crystal	symmetry	theory	bulk modulus [GPa]	measured
L12 Ni3Si	-	BEEF-vdW	203	-
rhombohedral Be2SiO4	R-3	r²SCAN	191	bulk modulus = 212.8 GPa (phenacite, single crystal, 298 K, adiabatic)